r2SCAN meta-GGA gives Ti3Ta3C4N2 [P-3m1] a volume of 10.4 Å³/atom.
r2SCAN meta-GGA predicts that Zn2AlSbS2 [Cmc21] has a calculated E_gap of 2.39 eV.
r²SCAN, for the best-conducting or the mean polarisation gives BaPd5 [P6/mmm] (remark: above a zero of ε1 at 0.98 eV that is too damped to count) a lowest plasmon energy for the most conductive or the average polarisation of 7.39 eV.
r²SCAN+rVV10 predicts that ZnBeTe2 [P-4m2] has a largest principal value of the r2SCAN BTE lattice thermal conductivity tensor at 300 K of 22.65 W m⁻¹ K⁻¹.
r²SCAN+rVV10 predicts that stannous sulfide (SnS) [Ama2] has a formation energy of -0.50 eV atom⁻¹. Experimentally, SnS (Pnma) has a formation enthalpy of -100 kJ/mol (298 K).
r2SCAN meta-GGA predicts that ZnAlIrO4 [Imma] has a formation energy of -1.88 eV atom⁻¹.
r2SCAN meta-GGA predicts that the (101) surface of Y3NiRh2 [Pnma] (no spin) has an E_vac − EF of 2.70 eV.
Boltzmann equation in PET-MAD, on a structure that the potential relaxed and DFT didn't predicts that LiBO2 [P-4m2] (temperature: 300, grain: 20) has a κC/(κP + κC) at 300 K (phonon BTE, ML potential) of 0.18 %, a 4-phonon scattering normalised by total scattering for heat-transporting modes at 300 K (phonon Boltzmann equation, MLFF) of 2.9 %, a cutoff MFP giving half of the total lattice thermal conductivity at 300 K by the BTE with a machine-learned force field of 63.2 nm, a MLIP lattice thermal conductivity in the a direction at 300 K from the phonon BTE of 154.22 W m⁻¹ K⁻¹, a κph,b (300 K, MLIP + BTE) of 154.22 W m⁻¹ K⁻¹ and a lattice thermal conductivity along [001] at 300 K obtained by solving the BTE with MLIP force constants of 40.08 W m⁻¹ K⁻¹.